Computed values

H-decorated In vacancy near the interface of amorphous Al2O3 on amorphous In3GaZn2O8, 2.3 Å into the amorphous In3GaZn2O8 from interface 1 | TASK (remark: one site in one model; one charge is only metastable; the glass itself may hold the carrier; the passivant doesn't stay bonded at the defect; the defect moves or rebonds away from this site; includes a wider rearrangement of the stack; its depth differs with its charge; the same calculation in HSE06 missed its lab check) | +3/+2 trap level above the valence band edge of amorphous In3GaZn2O8: -0.42 eV
oxygen vacancy in amorphous indium–gallium–zinc oxide (In:Ga:Zn atomic ratio 2:1:2), mean over O sites bonded to 2 Ga + 2 Zn | r²SCAN (remark: a learned potential made the glass; not checked against measurements) | ΔE vs the average O site for the +2 charge state: 0.01 eV
initially clean (100) surface of MgO after 8.5 O per nm² have each been replaced by 2 F, reaction O(surface) + F2(g) → 2 F(surface) + 1/2 O2(g), 1.41 nm² cell | rev-vdW-DF2//r2SCAN+rVV10 (remark: not checked against measurements; a rebuilt layer, which a real surface needn't reach) | ΔE_r averaged over coverage from 0 to this value: -5.17 eV
CaPdSi (space group P21/c), r2SCAN structure, axes b < a < c | r2SCAN+SOC | ⟨v_F⟩: 4.45 ×10⁵ m/s
gaseous Ni(O2CH)2⁺, doublet, cation of: bis(formato)nickel | ωB97X-D3(BJ) | r(Ni-O) (center to ligand): 1.871 angstrom | smallest O–Ni–O valence angle: 69 deg | maximum O–Ni–O valence angle: 180 deg
OH-terminated α-cristobalite SiO2(101) bearing 4.9 single Si–OH groups per square nanometer, surface O atom (bonded to Si, and to Hf of the adsorbate; 0.3 Å below the adsorbate-free surface's top heavy atom) beside the adsorbed product of the step O-HfCl3* + H2O → O-HfCl2(OH)* + HCl (earlier: HfCl4 binds at O-H and loses Cl as HCl), coverage 0.61 per nm² | r2SCAN+rVV10 (remark: the product may have lower forms) | d(O–Si): 1.62 angstrom | oxygen–hafnium bond distance to the adsorbate: 1.92 angstrom
otherwise H-passivated GaN(0001) slab in which one Al replaces the nearest like top-layer atom not bonded to the reactive site, reaction CH3* + H* → CH4(g) (recombinative desorption) at two neighbouring top atoms (Ga-CH3 and Ga-H), H on three top atoms in four, 1.05 nm² cell | rev-vdW-DF2//r2SCAN+rVV10 (remark: not checked against measurements) | ΔE_rxn (separated products): 1.94 eV | energy of reaction to the adsorbed products (desorption not included): 1.72 eV | E_des of the gaseous product: 0.22 eV
NF3/bixbyite-Y2O3(111) (clean surface), coverage 0.52 per nm², reacted: split into NOF (with O from the surface, on Y) and 2 × F (on Y), 2 F-N bonds opened | r2SCAN+rVV10 (remark: not checked against measurements; other products may be lower) | reactive chemisorption energy, gas-phase reference (negative = exothermic): -6.41 eV
reaction W(Cp)* + O* → W* + cyclo[CH(O)CHCHCHCH]* on W(110) | harmonic transition-state theory on rev-vdW-DF2 (remark: this method missed its lab check on barriers; the saddle is only one stage's, and another may be higher; the barrier may be too low, as DFT didn't follow the whole path; DFT didn't follow the whole path) | lg(k_f/s⁻¹) at 200 °C, site-normalised, unit coverages: -11.7 | lg(k_f/s⁻¹) at 300 °C, site-normalised, unit coverages: -7.8 | lg(k_f/s⁻¹) at 400 °C, site-normalised, unit coverages: -5.0 | log10 of the reverse reaction rate per site in s⁻¹ at unit coverages and 300 °C: 6.1
non-crystalline In–Ga–Zn oxide with [In]:[Ga]:[Zn] = 2:1:1, O atom (bonded to 3 In and 1 Ga at 1.94 to 2.33 Å), defect-free, quenched sample 2 | HSE06 on r2SCAN geometries (remark: such values missed their lab check; a learned potential made the glass) | ¹⁷O quadrupolar coupling constant C_Q: -1.46 MHz
Si, substitutional Pd atom (Pd_Si) | G0W0 from r2SCAN + r2SCAN relaxation energies (remark: less sure for a partly filled d or f shell; not converged with the cell's size; not checked against measurements) | acceptor ionization energy (0/-): 0.96 eV; vs expt.: Si (Fd-3m): defect level above the valence band 0.34 eV (for Pd, acceptor, atomic configuration uncertain, Hall effect or DLTS)
homogeneous gas reaction SiH2Cl2 + NH2 → SiHCl2 + NH3 (abstraction route) | PW6B95-D3(BJ)//ωB97X-D3(BJ) | ΔH_rxn at 298 K: -68.9 kJ/mol
Zr(NMe2)4 adsorbed on amorphous Al2O3 with 7.2 OH per nm², coverage 0.45 per nm², reacted: ZrC8H25N4 (with H from the surface, on O) | ωB97M-V//r2SCAN+rVV10 (remark: not checked against measurements; one small patch, and a learned potential made the glass; the surface is metastable, as it has a lower form; other products may be lower) | reactive chemisorption energy, gas-phase reference (negative = exothermic): -2.88 eV
hexagonal La2O3 (space group P-3m1), C on O's site, in its lowest form at each charge | HSE06 (remark: the supercell may bias an open shell's anisotropy; not checked against measurements) | change in charged-state formation energy at E_F = VBM, q = -1, hydrostatic ΔV/V = -1.5%: 96 meV | change in charged-state formation energy at E_F = VBM, q = -1, hydrostatic ΔV/V = +1.5%: -93 meV | strain-induced shift in formation energy under -2% in-plane biaxial strain on (001), q = -1, E_F = E_VBM: 43 meV | strain-induced shift in formation energy under +2% in-plane biaxial strain on (001), q = -1, E_F = E_VBM: -168 meV | formation energy at -1% strain under [100] uniaxial stress relative to the unstrained crystal, charge state -1, energetically most favourable orientation, Fermi level at the valence band maximum: -27 meV | formation energy at +1% strain under [100] uniaxial stress relative to the unstrained crystal, charge state -1, energetically most favourable orientation, Fermi level at the valence band maximum: -24 meV
Gd,Sc-codoped polar orthorhombic (Pca2_1) ZrO2 with Gd on 3.12% and Sc on 3.12% of the cation sites and compensating vacancies on 1.56% of the O sites, stress-free, one quasi-random Zr30GdScO63 cell, uniform polarization reversal through the tetragonal structure | HSE06 on r2SCAN+rVV10 geometries (remark: not checked against measurements) | barrier height for polarization switching: 31.9 meV per formula unit
Si substituting for Co at the coincidence interface of Si-terminated CoSi2(111) with Ru(0001), one antisite atom per 0.86 nm², matched at 7:13 surface cells, rotated by 5.2°, Ru strained by 2% and 2% | r²SCAN (remark: not checked against measurements; an idealized interface, with no sites tried inside the Ru; the conductor would break within itself first) | surface segregation energy of an antisite defect in bulk CoSi2 to the CoSi2 fracture surface, negative if bound: -1.46 eV
amorphous In-Ga-Zn oxide (In:Ga:Zn = 2:1:3), In atom (with a share of the trapped electrons; neighbours O at 2.16, 2.23, 2.27, 2.31 and 2.44 Å; nearest metal Zn at 2.71 Å; 1.89 Å from the defect) at an O vacancy (charge 0; the missing O was bonded to 2 In and 1 Zn; nearest metals Zn at 1.7 Å, In at 1.9 Å, In at 2.1 Å, In at 3.3 Å and Zn at 3.5 Å) | LAK on r2SCAN geometries (remark: such values missed their lab check, which had only other elements; a learned potential made the glass; it may ionize in a larger cell) | C_Q(¹¹⁵In): 235 MHz | quadrupolar asymmetry: 0.82
gas-phase reaction Mo(CO)5 + SiH3NHSiH3 → MoH(N(SiH3)2)(CO)5, second reactant: a molecular model of an imide bridge; surface modeled: silicon nitride | PBE0-D3(BJ)//ωB97X-D3(BJ) (remark: not checked against measurements) | 298 K activation enthalpy for the singlet channel measured from the separated-reactant asymptote: 82.4 kJ/mol
non-crystalline In–Ga–Zn oxide with [In]:[Ga]:[Zn] = 4:2:3, Zn atom (bonded to 4 O at 1.91 to 2.08 Å), defect-free, quenched sample 4 | LAK on r2SCAN geometries (remark: such values missed their lab check; a learned potential made the glass) | ⁶⁷Zn NMR quadrupolar coupling parameter C_Q: -20.1 MHz
tetragonal (P42/nmc) ZrO2 with Mg on 3.12% of the cation sites and compensating vacancies on 1.56% of the O sites, clamped to the polar phase's (111) plane at -2% biaxial strain, in its own lowest orientation, one quasi-random Zr31MgO63 cell | r²SCAN (remark: not checked against measurements) | mean optical dielectric constant: 4.97
monoclinic ZrO2 (space group P21/c), Si on Zr's site, charge -1, spin 1/2, about C1 symmetry, nucleus: O with 3 Zr at 2.08 to 2.14 Å, 2.83 Å from the atom with the most spin | HSE06 | principal component of A(¹⁷O) with the smallest absolute value: -35.4 MHz | intermediate-magnitude principal value of the ¹⁷O hyperfine tensor: -35.5 MHz | ¹⁷O HFC principal value A_ii (greatest in magnitude): -47.0 MHz | core contribution to the ¹⁷O Fermi contact term: 2.36 MHz
bare Pt(111) slab, one impact of a neutral 6.8 eV Xe atom, incident at 45° from the normal, on a line that passes 1.08 Å from Pt at the top and 1.87 Å from Pt at the top, slab at 0 K | r2SCAN molecular dynamics (remark: one trajectory, not a mean) | depth of the lowest point of the Xe trajectory below the topmost target atom (negative above it): -1.79 angstrom | shortest distance reached between the projectile and any platinum atom: 2.23 angstrom | maximum Pt recoil energy in the slab: 1.18 eV
Si–N bond-breaking reaction between HF and Si(OH)3-NHSiF3 (silicon nitride in the cluster approximation) under aqueous conditions, 3 further explicit waters, etchant at 1 mol/L, associative path | r2SCAN-D4/SMD//B3LYP-D4 (remark: this method missed its lab check) | relative Gibbs energy of the pre-reactive complex (25 °C, separated reactants as zero): 11.6 kJ/mol | first transition-state Gibbs energy referenced to infinitely separated reactants (silicon–fluorine bond formation and 2 hydrogen transfers, 25 °C): 48.8 kJ/mol | free energy of intermediate 1 (adduct) at 25 °C with respect to the separated reactants: 13.1 kJ/mol | ΔG‡(TS2, H transfer) measured from the separated reactants at 25 °C: 30.3 kJ/mol | ΔG(IM2) relative to isolated reactants (adduct, T = 25 °C): 7.1 kJ/mol | relative free energy of the product complex (PC) at 25 °C, with the sum of the isolated reactants set to zero: -34.0 kJ/mol
P(OEt)3 adsorbed on bare Cu(111), coverage 0.67 per nm², intact | r2SCAN+rVV10 | surface deformation energy: 0.06 eV | adsorbate deformation energy: 0.11 eV | E_int between the deformed adsorbate and surface: -2.33 eV | non-local van der Waals contribution to the adsorption energy: -0.78 eV